1. monoclinic LaTaN3(100) surface [C2/m, no. 12]: DFT-r2SCAN surface energy σ 0.98 J/m^2
2. monoclinic K5Bi2Sb2 [C2/m, no. 12], wavelength: 633, thickness: 10: r²SCAN, from the optical spectrum free-carrier plasma energy 1.17 eV
3. Sr2BiVO6 [Cmc21]: r²SCAN with the gap of HSE06, with independent particles optical constant k of the film at 248 nm 0.17, refractive index n of the film at 248 nm 2.59
4. triclinic Mn2Fe5 [P-1, no. 2]: DFT-r2SCAN modulus of elasticity in shear 60 GPa, Young's modulus (Y) 154 GPa